Simulation summary

NpS [Fm-3m] was studied in r2SCAN, where its average volume per atom equals 22.0 Å³/atom. Within r2SCAN, cubic intermetallic TaNiCo₄ [F4̄3m, No. 216] (remark: doubtful) is found to have a min. optical phonon freq. at Γ (imag. as negative) of 94.19 cm^-1. trigonal ZnSb₂O₆ [P3̄1m, No. 162] was studied in PBEsol, where its polycrystalline shear modulus in the Voigt-Reuss-Hill approximation equals 54.10 GPa, its Hill-averaged Young's modulus equals 143.4 GPa, its elastic stiffness constant C11 equals 288.4 GPa, its elastic stiffness constant C12 equals 145.8 GPa, its elastic stiffness constant C13 equals 75.04 GPa and its elastic stiffness constant C33 equals 156.8 GPa. Ba2PbS3 [P-3m1] was studied in PBEsol+D3(BJ) (remark: without LO-TO splitting), where its ω_max(Γ) equals 247 cm^-1. Within PBEsol, Pd5Ag2Cu2Sn3 [Imm2] (+2.4% uniaxial strain along [001], other dimensions held) is found to have a near-Fermi-level density of states (DOS, window half-width ≈ 0.4 eV) of 0.379 states/eV per atom, an energy relative to the unstrained structure of 3.935 meV per atom and a longitudinal stress in uniaxial tension (+) or compression (−) of 3.277 GPa. Within PBEsol, trigonal cesium tin bismuth bromide (CsSnBiBr₆) [P312, No. 149] is found to have an enthalpy of formation of -1.15 eV/atom. Within r2SCAN+rVV10, trigonal InSbSSe₂ [P3m1, No. 156] (uniaxial [112̄0] strain of +1%, laterally clamped) is found to have a median ħω of optical transitions of 3.413 eV. Within PET-MAD-S 1.6+D3(BJ) (machine-learned potential), rhombohedral cadmium bismuth sulfide (CdBi₂S₄) [R3̄m, No. 166] is found to have an average volume per atom of 24.1 Å³/atom.